Simulation summary

r²SCAN run on Li2HgSiTe4 (I-42m) finished: volume = 30.6 Å³/atom
r²SCAN run on tetragonal Ti2CO (I4_1/amd) finished: resistivity at 300 K of a square wire 8 nm wide in r2SCAN, with any correction for spin-orbit coupling = 19.3 μΩ cm, Drude lifetime of the electrons at 300 K in r2SCAN, with any correction for spin-orbit coupling = 7.7 fs, phonon-limited resistivity at 77 K by Ziman's formula in r2SCAN, with any correction for spin-orbit coupling = 1.24 μΩ cm, plasma energy in r2SCAN, with any correction for spin-orbit coupling = 5.74 eV, rise of the phonon-limited resistivity with temperature at 300 K in r2SCAN, with any correction for spin-orbit coupling = 0.439 % per K, ratio of the highest to the lowest resistivity by direction = 4.29
r²SCAN run on monoclinic SiPN3(10-1) slab (P2_1) finished: ionization energy = 7.04 eV
Eliashberg theory (on r2SCAN's linear response, with PBEsol's spin-orbit correction) run on monoclinic Y3Bi2Se (C2/m), spin-orbit: if heavy finished: superconducting temperature by isotropic Eliashberg theory in r2SCAN, with any correction for spin-orbit coupling = 0.0 K, superconducting temperature by anisotropic Eliashberg theory in r2SCAN, with any correction for spin-orbit coupling = 0.0 K, electron-phonon coupling λ in r2SCAN, with any correction for spin-orbit coupling = 0.30, logarithmic mean energy of the phonons that couple in r2SCAN, with any correction for spin-orbit coupling = 13.1 meV, Sommerfeld coefficient γ in r2SCAN, with any correction for spin-orbit coupling = 6.21 mJ/(mol K²), product of λ and the phonons' mean square energy = 63.5 meV²
r2SCAN's bands fitted to HSE06's (with spin-orbit coupling) run on trigonal InSiS3 (P-31m) finished: band gap of the bands used, in HSE06 with spin-orbit coupling = 2.23 eV
r2SCANh run on Y2HgO4 (C2/m) finished: energy of formation = -2.90 eV/atom
phonons at Γ and the response to a field (r2SCAN+rVV10) run on Ga2SiTe (I-42d), temperature: 300, carriers: electrons, doping: 19 finished: static permittivity, as AMSET was given it = 14.5, polar phonon's effective energy = 24 meV
Boltzmann equation in r2SCAN run on pyrite-type ruthenium ditelluride finished: share of the lattice thermal conductivity that is tunnelling between modes at 300 K by the Boltzmann equation in r2SCAN = 2.00 %, ratio of the best direction's lattice thermal conductivity to the worst's at 300 K by the Boltzmann equation in r2SCAN = 1.00, lattice thermal conductivity in its worst direction at 300 K by the Boltzmann equation in r2SCAN = 16.97 W/(m K), mean width of the phonons, as a share of their frequency, at 300 K by the Boltzmann equation in r2SCAN = 0.20 %, mean lattice thermal conductivity in r2SCAN at 300 K = 17.0 W/(m K)